Compound; Space group; Theory; Result
Tm3U2O10; C2/m, #12; r2SCAN+U; local magnetic moment on U excluding 4f moments 0.53 Bohr magnetons
TmNi4Au; F-43m, #216; r²SCAN; "local magnetic moment on Tm excluding 4f moments -0.06 Bohr magnetons; local magnetic moment on Ni excluding 4f moments 0.40 Bohr magnetons"
Ra2PmPtO6; Fm-3m; r²SCAN; "local magnetic moment on Pt excluding 4f moments 0.34 Bohr magnetons; local magnetic moment on O excluding 4f moments 0.09 Bohr magnetons"
Nd3Tl; Pm-3m, #221; r²SCAN; "local magnetic moment on Nd excluding 4f moments 0.28 Bohr magnetons; local magnetic moment on Tl excluding 4f moments -0.04 Bohr magnetons"